Compound  Symmetry  System  Functional  Remark  Result
CuInSiTe4  I-4  -  MACE-MPA-0 (machine-learned potential)  -  elastic tensor component C44 20.53 GPa; ν_VRH 0.280; longitudinal acoustic velocity (polycrystalline average) 2.967 km s⁻¹; polycrystalline transverse sound velocity 1.640 km s⁻¹; Debye temperature from elastic constants 170.8 K
SrAg2GeSi  I4mm  -  PET-OMat-S (machine-learned potential)  -  elastic tensor component C44 41.69 GPa; ν_VRH 0.264; longitudinal acoustic velocity (polycrystalline average) 4.172 km s⁻¹; polycrystalline transverse sound velocity 2.362 km s⁻¹; Debye temperature from elastic constants 282.3 K
LaZnPS  R-3m  -  PET-MAD-S 1.6 (machine-learned potential)  -  elastic tensor component C44 27.16 GPa; ν_VRH 0.344; longitudinal acoustic velocity (polycrystalline average) 3.950 km s⁻¹; polycrystalline transverse sound velocity 1.925 km s⁻¹; Debye temperature from elastic constants 225.0 K
LuFeC2  P4/nmm  -  PET-OMat-S (machine-learned potential)  -  elastic tensor component C44 66.32 GPa; ν_VRH 0.283; longitudinal acoustic velocity (polycrystalline average) 5.744 km s⁻¹; polycrystalline transverse sound velocity 3.158 km s⁻¹; Debye temperature from elastic constants 472.9 K
IrNiCu3Al5  P4mm  -  MACE-MPA-0 (machine-learned potential)  -  elastic tensor component C44 90.21 GPa; ν_VRH 0.346; longitudinal acoustic velocity (polycrystalline average) 5.532 km s⁻¹; polycrystalline transverse sound velocity 2.686 km s⁻¹; Debye temperature from elastic constants 382.4 K
Pb5SSe4  I4/m  -  PET-OMat-S (machine-learned potential)  -  elastic tensor component C44 13.39 GPa; ν_VRH 0.282; longitudinal acoustic velocity (polycrystalline average) 3.122 km s⁻¹; polycrystalline transverse sound velocity 1.720 km s⁻¹; Debye temperature from elastic constants 184.9 K
Mo3MnIn2C2  P3m1  -  PET-OMat-S (machine-learned potential)  -  elastic tensor component C44 81.60 GPa; ν_VRH 0.280; longitudinal acoustic velocity (polycrystalline average) 5.475 km s⁻¹; polycrystalline transverse sound velocity 3.028 km s⁻¹; Debye temperature from elastic constants 414.6 K
GdAgOTe  P4/nmm  -  HSE06 hybrid DFT  -  elastic tensor component C44 29.47 GPa; max. atomic spin moment ms 6.945 μ_B; ν_VRH 0.285; longitudinal acoustic velocity (polycrystalline average) 3.865 km s⁻¹; polycrystalline transverse sound velocity 2.118 km s⁻¹; Debye temperature from elastic constants 255.5 K
CrIr2Ni9  P4/mmm  on the lattice of CrFe2Ni9  SevenNet-l3i5 (machine-learned potential)  -  elastic tensor component C44 138.2 GPa; ν_VRH 0.340; longitudinal acoustic velocity (polycrystalline average) 5.826 km s⁻¹; polycrystalline transverse sound velocity 2.867 km s⁻¹; Debye temperature from elastic constants 429.8 K
Ru2CoPt4Cu  P4/mmm  -  r2SCAN meta-GGA  doubtful  elastic tensor component C44 110.0 GPa; orbital magnetic moment μL of the most magnetic species 0.077 μ_B; ν_VRH 0.319; longitudinal acoustic velocity (polycrystalline average) 4.636 km s⁻¹; polycrystalline transverse sound velocity 2.390 km s⁻¹; Debye temperature from elastic constants 329.5 K
Al2SnS  I-42d  -  SevenNet-0 (machine-learned potential)  -  elastic tensor component C44 14.84 GPa; ν_VRH 0.406; longitudinal acoustic velocity (polycrystalline average) 4.661 km s⁻¹; polycrystalline transverse sound velocity 1.852 km s⁻¹; Debye temperature from elastic constants 216.8 K
InBP2  P-4m2  -  MACE-MPA-0 (machine-learned potential)  -  elastic tensor component C44 20.18 GPa; ν_VRH 0.370; Vickers hardness (empirical model) 3.454 GPa; longitudinal acoustic velocity (polycrystalline average) 5.066 km s⁻¹; polycrystalline transverse sound velocity 2.299 km s⁻¹; Debye temperature from elastic constants 294.5 K
CoNi2Si3  P4/mmm  -  SevenNet-0 (machine-learned potential)  doubtful: it relaxed to a cell whose proportions differ from the given one's by over 8%  elastic tensor component C44 46.14 GPa; ν_VRH 0.420
Ne  P63/mmc  at 1.5 GPa  PET-OMat-S+D3(BJ) (machine-learned potential)  doubtful: it relaxed to a cell whose proportions differ from the given one's by over 8%  elastic tensor component C44 12.33 GPa; ν_VRH 0.278
RbGaBiH  P3m1  -  r2SCAN meta-GGA  -  elastic tensor component C44 13.73 GPa; ν_VRH 0.240; longitudinal acoustic velocity (polycrystalline average) 2.849 km s⁻¹; polycrystalline transverse sound velocity 1.667 km s⁻¹; Debye temperature from elastic constants 181.6 K
ZrTiCoSi2  I-4m2  -  SevenNet-l3i5 (machine-learned potential)  -  elastic tensor component C44 55.98 GPa; ν_VRH 0.347; longitudinal acoustic velocity (polycrystalline average) 6.224 km s⁻¹; polycrystalline transverse sound velocity 3.016 km s⁻¹; Debye temperature from elastic constants 406.4 K